{"formula": "Si: the Si(001) surface with 1 B and 3 Ge added, and 1 Si removed, structure 33b23a", "xc": "DFT (r2SCAN)", "E − E_start [eV]": -2.34}